Simulation summary

Q: What does DFT (r2SCAN) give for LiYSi (P-6m2)?
A: The calculated energy band gap is 0.00 eV.